Task: estimate the PBEsol result for Ti$_{2}$FePtCo$_{2}$Al$_{2}$ (#115).
Answer: electronic DOS in a window of about ±0.2 eV centered on the Fermi energy 0.506 states/eV per atom, DOS spin polarization near E$_{F}$ 32.59 % and maximum local spin moment 0.834 Bohr magnetons

Task: estimate the r²SCAN result for intermetallic Mn$_{2}$FeCoNi$_{2}$ (#156) (+1.5% [11$\bar{2}$0]/[1$\bar{1}$00] shear strain).
Answer: electronic DOS in a window of about ±0.2 eV centered on the Fermi energy 0.656 states/eV per atom, DOS spin polarization near E$_{F}$ -55.64 %, maximum local spin moment 3.627 Bohr magnetons, E$_{strain}$ 0.684 meV per atom and σ$_{shear}$ 1.232 GPa

Q: What does HSE06 give for intermetallic MgCdPd$_{4}$Ga$_{2}$ (#123)?
A: The electronic DOS in a window of about ±0.2 eV centered on the Fermi energy is 0.347 states/eV per atom.

Q: What does PBEsol+SOC give for Co$_{3}$IrN (cobalt iridium nitride) (#221)?
A: The electronic DOS in a window of about ±0.2 eV centered on the Fermi energy is 1.311 states/eV per atom, the maximum local spin moment is 1.337 Bohr magnetons and the magnitude of the largest atomic orbital magnetic moment is 0.091 Bohr magnetons.

Task: estimate the BEEF-vdW result for CoGe (P6/mmm).
Answer: electronic DOS in a window of about ±0.2 eV centered on the Fermi energy 0.451 states/eV per atom

Task: estimate the PBEsol result for intermetallic In$_{4}$Cd$_{3}$ (#166) (at a pressure of 4.5 GPa) (remark: doubtful).
Answer: electronic DOS in a window of about ±0.2 eV centered on the Fermi energy 0.392 states/eV per atom

Task: estimate the r²SCAN result for Y$_{3}$Ge$_{7}$ (yttrium germanide) (#65) (+1.2% biaxial strain parallel to (001)).
Answer: electronic DOS in a window of about ±0.2 eV centered on the Fermi energy 0.366 states/eV per atom, E$_{strain}$ 2.468 meV per atom and mean in-plane normal stress in the tension-positive convention 1.569 GPa

Q: What does AM05 give for Y$_{4}$IrSe$_{3}$ (yttrium iridium selenide) (#65)?
A: The electronic DOS in a window of about ±0.2 eV centered on the Fermi energy is 0.657 states/eV per atom.

Q: What does PBEsol give for intermetallic TlGa$_{2}$ (#139)?
A: The electronic DOS in a window of about ±0.2 eV centered on the Fermi energy is 0.424 states/eV per atom, the average Fermi velocity is 12.06 10⁵ m/s, the Hill shear modulus is 5.68 GPa, the aggregate Young's modulus Y (VRH) is 16.37 GPa, the c$_{11}$ is 49.48 GPa and the c$_{12}$ is 46.60 GPa.

Task: estimate the MGGAC result for intermetallic ZrAu$_{6}$Al (#123).
Answer: electronic DOS in a window of about ±0.2 eV centered on the Fermi energy 0.539 states/eV per atom

Q: What does SOGGA give for Ir3AgCu4 (Cm)?
A: The electronic DOS in a window of about ±0.2 eV centered on the Fermi energy is 1.074 states/eV per atom.

Task: estimate the r2SCAN+D3(BJ) result for vanadium disulfide (#186).
Answer: electronic DOS in a window of about ±0.2 eV centered on the Fermi energy 0.731 states/eV per atom